Computed values

crystal	space group	case	theory	remark	result
trigonal TaCo2As2	P-3m1, No. 164	-	MS0	-	volume 14.4 A^3/atom
monoclinic Ga2AlTe3	C2/m, No. 12	-	MVS	-	computed bandgap energy 2.07 eV
tetragonal Ba2InO3Br	P4/nmm, No. 129	-	GW (G0W0 from HSE06)	-	computed lowest direct band-gap energy E_dir 4.345 eV
Au2CdGeSe2Te2	Fmm2	-	r²SCAN	-	volume 28.8 A^3/atom
tetragonal SrZn2GaSi	I4mm, No. 107	+0.8% strain applied along the [100] axis	HSE06	-	lowest zone-center optical phonon frequency (negative if imaginary) 85.64 1/cm
monoclinic Zr2VTiSi4	Pm, No. 6	-	r²SCAN	-	near-Fermi-level density of states (DOS, window half-width ≈ 0.2 eV) 0.468 states/eV per atom
trigonal CaMg2BiAs	P3m1, No. 156	-	HSE12s	-	computed lowest direct band-gap energy E_dir 1.160 eV
trigonal MgLaAg2Zn2	P-3m1, No. 164	-	r²SCAN	-	lowest zone-center optical phonon frequency (negative if imaginary) 53.12 1/cm
tetragonal ordered Ba0.5Sr0.5Te	P4/mmm, No. 123	under an applied pressure of 1 GPa	r²SCAN	without LO-TO splitting	highest-frequency Γ mode without LO–TO splitting 125 1/cm
trigonal VTi2SiC4	P3m1, No. 156	-	PET-OMat-S (machine-learned potential)	-	C44 59.69 GPa; VRH Poisson's ratio 0.337; polycrystalline longitudinal sound velocity 8.258 km s⁻¹; shear sound speed (polycrystalline) 4.100 km s⁻¹; Debye temperature from elastic constants 596.4 K
monoclinic Sb2SSeTe	P21/m, No. 11	+2% equibiaxial strain in (010)	MACE-MPA-0+D3(BJ) (machine-learned potential)	-	lowest zone-center optical phonon frequency (negative if imaginary) 50.06 1/cm
hexagonal Ti2In	P63/mmc, No. 194	-	PBEsol	-	C33 231.3 GPa; C44 50.71 GPa; VRH Poisson's ratio 0.300; polycrystalline longitudinal sound velocity 5.364 km s⁻¹; shear sound speed (polycrystalline) 2.868 km s⁻¹; Debye temperature from elastic constants 364.8 K
monoclinic CsInI2	C2/c, No. 15	-	HSE06+BSE	-	binding energy of the lowest Q = 0 exciton 0.637 eV
trigonal ordered PtS0.75Se0.5Te0.75	P3m1, No. 156	-	HSE06	-	computed bandgap energy 0.00 eV
rhombohedral B7NSb6	R3, No. 146	-	PET-OMat-S+D3(BJ) (machine-learned potential)	-	incompressibility 118 GPa
tetragonal NaSbTe2	P4mm, No. 99	-	PBEsol	-	volume 30.6 A^3/atom